First-principles data

Q: What does HSE06 + transition-state theory with a kT/h prefactor give for a near-interface Si dangling bond backed by three Si, SiO2 on Si(001), model 3 (0.8 Å into the Si from interface 2, total charge 0, reaction: Si• + H2O → Si-OH + H) (remark: one path at one site in one model; the bonds that change differ from those named; the released atom ends up bonded, not free; the products have a lower arrangement; not checked against measurements)?
A: The log10(k_reverse [s⁻¹]) at 125 °C, incl. ZPE is 2.3 and the log10(k_reverse [s⁻¹]) at 400 °C, incl. ZPE is 6.8.